We ran PBE0-D3(BJ)//ωB97X-D3(BJ) on the association complex formed by InCl₃ and Al(C₂H₅)₃ in the gas phase before they exchange ligands to yield In(C₂H₅)Cl₂ and Al(C₂H₅)₂Cl (calculated as a singlet) (remark: not checked against measurements) and found that its enthalpy minus the summed enthalpies of the isolated reactants, all at 298 K is -59.6 kJ mol⁻¹.
When missing oxygen atom in a low-density amorphous InGaZnO₄ network of 5.24 g/cm³ (mean across samples, E_F at CBM, reservoir ½O₂) is calculated with HSE06 (relaxed in HSE06) (remark: a learned potential made the glass; not checked against measurements), the lowest defect formation energy over all sites, charge state +2 is 2.45 eV and the lowest defect formation energy over all sites, charge state 0 is 2.36 eV.
We ran ωB97X-D3(BJ) on gaseous CBr3⁺ (singlet, cation of: tribromomethyl radical) and found that its net Hirshfeld charge on the C atom is 0.06 e and its Hirshfeld charge on each Br atom is 0.31 e.
We ran RPBE on r²SCAN geometries on Li migration by the vacancy mechanism in TiSi2 (space group Fddd) (on Si's site, paired with a vacancy of Si, axes a < b < c) (remark: not checked against measurements; activation energies built on it missed their lab check) and found that its barrier to long-range 3D migration is 1.03 eV and its maximum saddle-point energy of the dopant-moving jumps, with the lowest dopant–vacancy pair as zero is 0.13 eV.
When monoclinic (P21/c) ZrO2 with Fe on 6.25% of the cation sites and compensating vacancies on 1.56% of the O sites (stress-free, one quasi-random Zr30Fe2O63 cell) is calculated with DFT-r2SCAN (remark: not checked against measurements), the one third of the trace of the optical dielectric tensor is 4.92.
We ran r²SCAN+rVV10 with HSE06 band edges on B on Se's site in 2H-WSe2 (space group P63/mmc) (in the growth that favours it most, with chemical potentials relative to the elements of -0.12 eV for B and -0.49 eV for Se) (remark: not checked against measurements) and found that its ΔE_f(q = 0) with the Fermi energy at the VBM is 3.16 eV, its ΔE_f(q = -1) with the Fermi energy at the VBM is 3.46 eV and its formation energy (E_F = E_g/2) is 2.71 eV.
When a C atom (bonded to 2 H, C and I) of gaseous iodoethane (EtI) (free molecule) is calculated with r²SCAN+rVV10, the length of the C–H bond is 1.09 Å, the r(C-C) is 1.51 Å and the length of the C–I bond is 2.17 Å.
We ran HSE06 on r²SCAN geometries on an O atom (bonded to 3 In at 2.07 to 2.16 Å) in a-In–Ga–Zn–O with cation ratio In:Ga:Zn = 5:1:3 (pristine, quenched model 2) (remark: such values missed their lab check; a learned potential made the glass) and found that its ¹⁷O C_Q is 4.39 MHz.
When CH₃CHCH₂(ads) → CH₃CHCH(ads) + H(ads) on Si-terminated tetragonal WSi₂(112) is calculated with r²SCAN+rVV10//rev-vdW-DF2 (remark: the same calculation in rev-vdW-DF2 missed its lab check), the activation energy from the adsorbed reactant is 1.22 eV and the E_TS relative to the gas-phase reactant is -0.32 eV.
When a F–N defect pair (F_O–Nᵢ) in baddeleyite-type hafnia (most favourable atomic arrangement for each defect charge) is calculated with DFT-r2SCAN (remark: the pair may not be bound; not checked against measurements), the E(+2/+3) - E_VBM is 1.05 eV, the ∂(ε(+3/+2) − E_VBM)/∂P is -14 meV/GPa and the ∂(E_CBM − ε(+3/+2))/∂P is 20 meV/GPa.
We ran DD-PBE0 on HSE06 geometries on a H–N defect pair (Hᵢ–Nᵢ) in wurtzite gallium(III) nitride (charge +1, spin 1/2, about C1 symmetry, nucleus: Ga with 4 N at 1.89 to 1.99 Å, 2.73 Å from the atom with the most spin) and found that its ⁶⁹Ga nuclear quadrupole coupling eQV_zz/h is 49.6 MHz and its Voronoi spin population of the atom is 0.022 electrons.
When an isolated pair of neutral F and Cu atoms (lowest electronic state found, classical scattering by the repulsive part of the potential, by centre-of-mass energy) is calculated with scalar-relativistic PBE0 (remark: not checked against measurements), the cross section for momentum transfer at an energy of 100 eV is 2.30 Å², the cross section for momentum transfer at an energy of 300 eV is 1.32 Å², the cross section for momentum transfer at an energy of 1000 eV is 0.644 Å² and the cross section for momentum transfer at an energy of 3000 eV is 0.298 Å².
We ran DFT-r2SCAN on an interstitial Zn atom (Znᵢ) in cubic boron nitride (space group F4̄3m, #216) (remark: the guest may have taken a host atom's site; may be far off, from a poor partition) and found that its Bader charge of the Zn atom in charge state 0 is 1.13 e, its Bader charge of the Zn atom in charge state -1 is 1.15 e and its Bader charge of the Zn atom in charge state -2 is 1.13 e.
When the O-site N dopant in a-In₂O₃ (at an O position whose bonds to In were 2.17, 2.18, 2.29 and 2.37 Å long before the defect was created) is calculated with DFT-HSE06 (remark: a learned potential made the glass; not checked against measurements, and a related check on crystals missed; one site in one model), the energy of reaction of ½N₂ with the oxygen vacancy of charge +2 to give a filled site of charge -1 (Fermi level at the bottom of the conduction band, negative if energetically favourable) is 3.61 eV.
When CH₃C(CH)NCHCH on the Ni/Si-terminated NiSi(010) surface (b < a < c setting) is calculated with rev-vdW-DF2, the net Bader charge of the adsorbate is -2.07 e, the work-function difference between the surface with and without the adsorbate, one adsorbate per 1.16 nm² is -0.72 eV and the upper end of the adsorbate's harmonic vibrational spectrum is 3062 cm^-1.
When the reaction Ru(cymene)(chd) → Ru(cymene)* + chd* (Ru(cymene)(chd) = (1,3-cyclohexadiene)(p-cymene)ruthenium) at a full inhibitor layer of (dimethylamino)trimethylsilane (bound by SiMe3(NMe2) → SiC5H14N* + ½ H2; 1.9 per nm²), less one molecule per cell, on clean Ru(0001) surface (at a gas pressure of 10 Pa, in a 1.57 nm² simulation cell) is calculated with transition-state theory on rev-vdW-DF2//r²SCAN+rVV10 (remark: not checked against measurements; a spectator ligand has slipped on or left its metal; an unconfirmed saddle; with estimated vibrations), the Arrhenius activation energy of the surface reaction starting from the adsorbed state at 250 °C is 1.37 eV, the log10 of the first-order rate constant for reaction of the adsorbed species, in s⁻¹, at 250 °C is -0.1, the log10 of the backward rate constant (s⁻¹) at 250 °C is 3.3 and the lg(r_f / s⁻¹) per site, reverse reaction excluded, T = 250 °C is -0.1.
When S replacing O (SO) in rhombohedral PZT 50/50 (space group R3m, #160) (Wyckoff position 9b, coordinated by 1 Ti and 1 Zr at 2.05 Å on average) is calculated with r²SCAN with HSE06 band edges (remark: an unsure finite-size correction; such peaks were too low in GaN), the free-to-bound emission peak (radiative electron capture, initial q = +6) is 1.90 eV.
When a Si atom (bonded to 1 O at 1.66 Å, 2 Si at 2.38 to 2.44 Å and 1 Ge at 2.40 Å; 0.7 Å into the Si0.5Ge0.5 from the interface) in a stack of SiO₂/relaxed Si₀.₅Ge₀.₅(001) is calculated with DFT-HSE06 (remark: one small model of the interface; the alloy is an ordered stand-in), the net charge on Si from ground-state IAO population analysis is 0.56 e.
When W adatom on a free-standing 1H-WS₂ monolayer containing a single top-layer S vacancy is calculated with rev-vdW-DF2 on r²SCAN+rVV10 geometries (remark: not checked against measurements; from below, a trap on the path costs more to leave; assumes that the spin changes freely), the E_b(top→bottom) through the sheet, referenced to the landing site is 3.99 eV and the permeation barrier through the sheet from the lower side, relative to the adsorption site where the atom lands is 2.79 eV.
When an O atom (bonded to 3 In; 3.86 Å from the defect) at interstitial H (charge -1; as a hydroxyl; nearest metals In at 2.6 Å, Ga at 2.6 Å, Ga at 2.8 Å, In at 2.8 Å and In at 3.1 Å) in amorphous In-Ga-Zn oxide (In:Ga:Zn = 10:1:1) is calculated with HSE06 on r²SCAN geometries (remark: such values missed their lab check; a learned potential made the glass; it may ionize in a larger cell; metals trap two of the electrons, and in HSE06 such forms are almost never as stable as charge +1; includes a lasting rearrangement of the glass), the ¹⁷O C_Q is 4.60 MHz.
We ran harmonic transition-state theory on r²SCAN+rVV10//rev-vdW-DF2 on the formation of 2 NH₂* from N₂H₄* on Ir(111) at a precoverage of 3.9 NH nm⁻² (A = 1.03 nm²) (remark: the same calculation in rev-vdW-DF2 missed its lab check on clean surfaces' barriers; the layer has a lower arrangement that the search missed; the search may have missed a lower arrangement of the layer) and found that its base-10 logarithm of the forward reaction rate constant in s⁻¹ at 200 °C is 8.6, its base-10 logarithm of the forward reaction rate constant in s⁻¹ at 300 °C is 9.2, its base-10 logarithm of the forward reaction rate constant in s⁻¹ at 400 °C is 9.6 and its log10(k_rev/s⁻¹) at 300 °C, per site at unit coverages is 1.3.
When GaAs (F-43m) with Si on 3.12% of the Ga sites (6.9×10²⁰ cm⁻³) (periodic array of neutral dopants, at the undoped r2SCAN lattice, no spin-orbit coupling) is calculated with HSE06 on r²SCAN geometries (remark: not checked against measurements; the sampled k-points may miss some valleys), the E_F relative to the CB edge is 0.715 eV.
When gaseous TaOF (name: fluorooxotantalum) is calculated with B2GP-PLYP-D3(BJ)//ωB97X-D3(BJ) (remark: not checked against measurements; lacks the spin-orbit correction), the vertical detachment energy (VDE) of the anion is 1.69 eV.
When the aqueous cleavage of the Y-O bond of YF2(H2O)-OY(OH)2(H2O) (a cluster model of Y2O3) by HF with H3O⁺ (3 further explicit waters, etchant at 1 mol/L, its parts already together, a path on which the metal first binds the new group) is calculated with PBE0-D3(BJ)/SMD//B3LYP-D4 (remark: this method missed its lab check; the metal has fewer neighbors than in many solids, so may react far more easily than its film; the metal may hold too few waters; ωB97M-V's barriers on metals are below measured ones; forms with a further bridge, which can be much lower, were left out), the Gibbs free energy barrier at 25 °C (largest rise from the reactants or any preceding minimum) is 31.8 kJ mol⁻¹ and the log10(k_Eyring/s⁻¹) per bond at 25 °C with 1 mol/L pre-associated etchant is 7.2.
We ran RPBE ΔSCF on r²SCAN+rVV10 geometries on a surface Al atom (bonded to 6 Ru and 3 Al, and to O of the adsorbate; 0.1 Å above the adsorbate-free surface's top heavy atom) beside reacted Si(OEt)4 (split into C6H15O3Si (on Al and Ru) and C2H5O (on Al and Ru)) on clean RuAl(110) (areal coverage of 1.00 per square nanometer) (remark: its lab check passed, but had no case like this; other products may be lower) and found that its Al 2p3/2 binding energy shift relative to the substrate peak is 0.54 eV.
We ran PBEsol ΔSCF on r²SCAN+rVV10 geometries on a C atom (bonded to 3 H and N; C-N 1.45 Å; one of 2 alike) of intact adsorbed Ta(NMe2)5 on uncovered (111) face of CoSi₂ with a terminal silicon–cobalt–silicon trilayer (areal coverage of 0.91 per square nanometer) (remark: not checked against measurements; at best metastable, as a reacted form is lower; the hole is probably overscreened in this small cell; a charge-transfer final state, so the main line may lie higher) and found that its C 1s core-level shift with respect to C bound to 3 H and N in gaseous PDMAT after adding the adsorbate-free surface's work function is 1.09 eV.
We ran PBE0-D3(BJ)//ωB97X-D3(BJ) on dissociative electron attachment to gas-phase CF₃CF=CH₂ giving F⁻ + CF₃CCH₂ (parent molecule: 2,3,3,3-tetrafluoropropene) (remark: not checked against measurements) and found that its thermodynamic threshold (T = 0 K) is 1.96 eV.
When bis(ethylcyclopentadienyl)ruthenium adsorbed on a full inhibitor layer of acetic acid (bound by AcOH + OH* → C2H3O2* + H2O; 5.6 per nm²), less one molecule per cell, on Cu₂O(100) with 5.6×10¹⁴ cm⁻² bridging OH (copper native oxide model) (supercell area of 1.43 nm²) is calculated with transition-state theory on optB88-vdW//r²SCAN+rVV10 (remark: not checked against measurements; with estimated vibrations), the Arrhenius activation energy of molecular desorption at 250 °C is 0.82 eV, the log10 k_des (k_des in s⁻¹) for desorption of the intact molecule at 150 °C is 8.4, the log10 k_des (k_des in s⁻¹) for desorption of the intact molecule at 250 °C is 10.3 and the log10 k_des (k_des in s⁻¹) for desorption of the intact molecule at 350 °C is 11.6.
When monoclinic P21/c Hf₀.₅Zr₀.₅O₂ with 12.5% cation-site Gd doping and 3.12% of O sites vacant for charge compensation (coherent with the (001) plane of the polar phase at -2% biaxial strain, in its own most stable orientation, one SQS supercell (Hf₁₄Zr₁₄Gd₄O₆₂)) is calculated with DFT-PBEsol (remark: not checked against measurements), the one third of the trace of the static dielectric tensor at fixed strain is 18.4, the clamped static out-of-plane κ for the long axis along the film normal and the 2-fold axis in the film plane is 16.3, the one third of the trace of the optical dielectric tensor is 5.03, the lowest principal low-frequency permittivity at constant strain, electronic plus ionic is 16.1, the middle eigenvalue of the static dielectric tensor at fixed strain is 19.0 and the largest principal static ε_r at constant strain is 20.1.
When the intrinsic stacking fault (ISF) on (111) in cubic aluminum arsenide (space group F4̄3m, #216) (2% biaxial tensile strain in the plane) is calculated with DFT-r2SCAN, the dilatation normal to the fault plane is 0.032 Å and the change in electron potential energy across the fault in the direction of the cation face is 0.066 eV.
When CH₂* → CH* + H* on Al/Co-terminated CoAl(110) is calculated with r²SCAN+rVV10//rev-vdW-DF2 (remark: not checked against measurements; the slab's lower magnetic state isn't used), the reaction energy for separately adsorbed reactants and products is -0.65 eV.
When La3Ni2B2N3 (space group I4/mmm) (r2SCAN structure) is calculated with r²SCAN + Boltzmann transport with a constant mean free path (remark: not checked against measurements), the three-axis-averaged transverse orbital Δρ/ρ(0) at Bℓ = 100 T nm (ℓ the mean free path) is 2.3 %, the three-axis-averaged transverse orbital Δρ/ρ(0) at Bℓ = 1000 T nm (ℓ the mean free path) is 61 %, the orbital magnetoresistance with field parallel to current (average of three axes, B times mean free path = 100 T nm) is 0.92 % and the orbital magnetoresistance with field parallel to current (average of three axes, B times mean free path = 1000 T nm) is 19 %.